At the HSE06 level, a Si dangling bond (backed by three O) with added O near the interface of SiO2 on Si(110) (at a depth of 4.3 Å in amorphous SiO$_2$ from interface 2) (remark: one site in one model; this method missed its lab check) shows a Fermi-contact term A$_{iso}$ for O-17, atom of highest spin density, q = 0 of -36.3 MHz.
According to r2SCAN+rVV10, a wurtzite Al$_{0.67}$Sc$_{0.33}$N(0001) film sandwiched between Ti-terminated TiN(111) electrodes under short-circuit conditions (8 cation planes thick, ordered alloy with zigzag chains of the rarer cation, rock-salt TiN strained to fit the film, abrupt single-domain model, polarized from bottom to top, with one N vacancy in the layer of cation plane 5 from the bottom, one per 55 Å², neutral cell) (remark: not checked against measurements; the electrode is strained by up to 5.6%) has a distance from the vacancy to the nearest Sc atom after relaxation of 2.10 angstrom, a distance from the vacancy to the nearest N atom after relaxation of 2.95 angstrom and a distance from the vacancy to the nearest Al atom after relaxation of 1.91 angstrom.
According to RPBE on r2SCAN geometries, an extra Ga atom in amorphous Ta50Si20N30 (relaxed from the largest voids, mean over sites) (remark: not checked against measurements; a learned potential made the glass) has an E$_{sol}$ (ref. bulk Ga) of 0.92 eV.
At the HSE06 ΔSCF on r2SCAN geometries level, an O atom (of a hydroxyl; neighbours Ga at 1.89 Å (which has 4 O), Ga at 2.14 Å (5 O); H at 0.979 Å; 0.98 Å from the defect) at interstitial H (charge +1; as a hydroxyl; nearest metals Ga at 2.3 Å, Ga at 2.6 Å, Ga at 2.7 Å, Ga at 3.1 Å and Ga at 3.3 Å) in amorphous Ga-Zn oxide (Ga:Zn = 2:1) (remark: a learned potential made the glass; includes a lasting rearrangement of the glass; without the cell's charged background, about 0.2 eV higher per unit of positive charge) shows an O 1s XPS binding energy shift vs. the mean over O atoms in the defect-free film of 1.24 eV.
At the LAK on r2SCAN geometries level, a Ga atom (bonded to 4 O at 1.82 to 1.89 Å) (the higher in coupling of 2 such) in a-GaZnO (Ga:Zn = 1:5) (pristine structure from quench run 7) (remark: such values missed their lab check; a learned potential made the glass) shows a nuclear quadrupole coupling constant C_Q of ⁷¹Ga of 13.0 MHz.
According to RPBE, diffusion of the interstitial H in bulk RhAl (remark: the same calculation in r2SCAN missed its lab check) has an activation energy for migration of 0.34 eV.
According to HSE06, a Ga vacancy with added 2 H near the interface of Al$_2$O$_3$ on GaN(0001) (depth 0.8 Å in the GaN, Ga-polar (0001) face against Al$_2$O$_3$, interface 1) (remark: one site in one model; not checked against measurements) has an E$_b$ relative to 2 free H atoms (positive if bound), at fixed charge q = -1 of 9.77 eV.
According to r2SCAN, substitutional carbon on the oxygen site neighboring substitutional niobium on the zirconium site (C$_{O}$–Nb$_{Zr}$) in baddeleyite (ZrO$_2$) (lowest-energy configuration for each charge state) (remark: the supercell may bias an open shell's anisotropy; not checked against measurements) has a lowest principal value of the elastic dipole tensor for q = -2, E$_F$ = E$_{VBM}$ (positive = expansive) of 1.8 eV, a middle principal elastic dipole moment at charge -2, Fermi level at VBM (sign convention: positive expands the crystal) of 3.6 eV and a highest principal component of the elastic dipole tensor, P$_{max}$ (charge state -2, Fermi level at the valence band maximum, positive for expansion of the host) of 12.0 eV.
At the optB88-vdW//rev-vdW-DF2 level, the reaction (Cp)* → cyclo[CCHCHCHCH]* + H* on Cu(111) (remark: the same calculation in rev-vdW-DF2 missed its lab check) shows an activation energy from the adsorbed reactant of 1.93 eV.
At the transition-state theory on r2SCAN+rVV10 level, the reaction Ga(C2H5)3(g) → Ga(C2H5)2* + C2H5* (dissociative adsorption; Ga(C2H5)2 goes to the As atom and C2H5 to the Al atom) at two bonded surface atoms (bare Al and bare As) on clean AlAs (110) (surface supercell of 1.36 nm²) (remark: this method missed its lab check on barriers; a lower path may exist) shows a log10 of the surface reaction rate constant in s⁻¹, starting from the adsorbed state, at 400 °C of 10.7, a log10 of the surface reaction rate constant in s⁻¹, starting from the adsorbed state, at 550 °C of 11.1 and a log10 of the surface reaction rate constant in s⁻¹, starting from the adsorbed state, at 700 °C of 11.3.
At the PBEsol on r2SCAN+rVV10 geometries level, a slab model of the tetragonal Hf$_{0.5}$Zr$_{0.5}$O$_2$ (001) surface (P42/nmc, free-standing, 2 cation layers) (3.6 x 3.6 x 5.2 Å reference cell for hkl, interleaved Hf and Zr planes, top and bottom surfaces each with 2 H$_2$O adsorbed per 26 Å² cell) (remark: not checked against measurements; it may have no barrier to the lower form; sensitive to the arrangement of H; only metastable) shows an abs. face-to-face vacuum-level offset of 0.47 eV.
At the HSE06 level, amorphous indium aluminum zinc oxide (In:Al:Zn = 3:1:2 in atomic ratio) with interstitial hydrogen (154-atom model no. 1, E$_F$ = E$_{CBM}$, chemical potential from ½H$_2$) (remark: a learned potential made the glass; not checked against measurements; includes a lasting rearrangement of the glass) shows a formation energy of a hydroxyl with two nearby trapped electrons at the most stable site in charge state -1 of 0.00 eV.
At the PBEsol level, a random distribution of Ta on the Ti sublattice of orthorhombic TiSi$_2$ (Fddd) (2.9 defects per 100 lattice sites, i.e. 9% of the Ti sublattice) shows a closest Ta···Ta contact of 3.17 angstrom, a minimum Ta–Ti nearest-neighbor distance of 3.16 angstrom, a minimum Ta–Si nearest-neighbor distance of 2.56 angstrom, a closest Ti···Ti contact of 3.17 angstrom, a minimum Ti–Si nearest-neighbor distance of 2.51 angstrom and a closest Si···Si contact of 2.50 angstrom.
According to PBEsol, the Cu adatom on the (100) surface of cubic TiN (Fm-3m) ((501) vicinal slab (unreconstructed, steps ∥ [010], terrace width 10.5 Å), mid-terrace Cu, one Cu per 8.4 Å step length, bonds: 1×N (terrace), 2×Ti (terrace)) (remark: not checked against measurements) has a relative energy ΔE with respect to the most favorable terrace site of 0.00 eV.
According to optB88-vdW//rev-vdW-DF2, RhCl adsorbed on Si-terminated MnP-structured RhSi(011) (b < a < c) precovered with 3.8 Cl nm⁻² (A = 1.58 nm²) (remark: the same calculation in rev-vdW-DF2 missed its lab check on clean surfaces) has a formation energy relative to Rh(s), HCl(g) and H$_2$(g) of -0.83 eV.
According to r2SCAN+rVV10, B on Mo's site in α-MoO3 (Pnma) has a shortest B–O bond length, q = -3 of 1.24 angstrom and an off-center displacement of B (charge state -3) of 1.12 angstrom.
At the r2SCAN with semicore states level, an O atom (bonded to 1 In, 1 Ga and 2 Zn at 1.82 to 2.12 Å) in amorphous mixed oxide of indium, gallium and zinc in the atomic proportions 1:1:2 (pristine structure from quench run 8) (remark: such values missed their lab check; a learned potential made the glass) shows a C_Q(¹⁷O) of -1.63 MHz.
At the r2SCAN+rVV10 on rev-vdW-DF2 geometries level, an ordered monolayer of the phosphonic acid C12H24F3O3P (R-PO(OH)2 → RPO3H* + H*, R = 12,12,12-trifluorododecyl, H* on a surface anion) on unmodified GaN (10-10) surface (packing density 4.06 molecules/nm², 2 per supercell) (remark: this kind of calculation missed its lab check; such changes were mostly too negative; protons moved, so the layer isn't quite the equation's product) shows a work function change upon coating (vacuum level shift, no band bending) of 2.20 eV.
According to HSE06 (relaxed in HSE06), an extra H₂O molecule, whole or dissociated into two OH groups, in amorphous Ga-Zn oxide (Ga:Zn = 1:1) (at a site beside a void where it rests at charge 0 as two hydroxyls, with O bonded to Zn at 2.01 Å, Zn at 2.04 Å, Zn at 2.07 Å, and O bonded to Zn at 1.95 Å, Zn at 1.97 Å, Zn at 2.15 Å, Fermi level at the conduction band minimum, against water vapour) (remark: a learned potential made the glass; not checked against measurements, and a related check on crystals missed; without dispersion; one site in one model; includes a lasting rearrangement of the glass) has a defect formation energy E^f[X^q] for q = 0 of -1.39 eV.
According to rev-vdW-DF2, the band of the rock of CH3 bonded to N (the highest in wavenumber of 3 such; one mode per cell) at the reacting site after the step SiMe3(NMe2) → SiMe3* + NMe2* on bare Rh(111) (1.0 nm² cell) (remark: not checked against measurements; the product may have lower forms) has an absolute IR intensity A per cell (E-field perpendicular to the surface) of 0.3 km/mol.
According to HSE06 ΔSCF on r2SCAN+rVV10 geometries, a Br atom (in Br2HHfO; bonded to Hf, and to Hf of the surface) of the adsorbed product of the step O-HfBr3* + H2O → O-HfBr2(OH)* + HBr (earlier: HfBr4 binds at O-H and loses Br as HBr) on hydroxylated (-111) face of monoclinic-phase HfO$_2$ bearing 2.3 terminal and 2.3 bridging OH groups per square nanometer (coverage = 0.76/nm2) (remark: its lab check passed, but had no case like this; the product may have lower forms) has a binding energy E$_b$ of the bromine 3d5/2 level with respect to the vacuum level of the surface without adsorbates (calibrated to one measured line) of 73.93 eV.
At the rev-vdW-DF2//r2SCAN+rVV10 level, the etch reaction GaF3(s) + Htfac(g) → GaF2(tfac)(g) + HF(g) (tfac = trifluoroacetylacetonate) of GaF$_3$ bulk (R-3c) (remark: only r2SCAN+rVV10 has a lab check's verdict) shows an energy change of the overall reaction per etched atom of 1.46 eV.
According to r2SCAN+rVV10, polar orthorhombic (Pca21) HfO2 with Al on 12.5% of the cation sites and compensating vacancies on 3.12% of the O sites ((001) film at 0% biaxial strain, one quasi-random Hf28Al4O62 cell, uniform polarization reversal with the polar and spacer layers swapping roles) (remark: this method missed its lab check; a more distorted form of the stress-free polar phase is lower; real films switch at far lower fields) has an intrinsic coercive field for forward switching, from the steepest slope of the energy path of 6.0 MV/cm and an E$_c$,int from the path's maximum slope, backward direction of 6.4 MV/cm.
At the RPBE level, Mg diffusion along the (11-21)[1-100] symmetric tilt grain boundary in hcp Ru (remark: the same calculation in r2SCAN missed its lab check) shows an E$_{segr}$ vs the solute in its ground-state site in bulk Ru (<0 = bound) of -0.56 eV.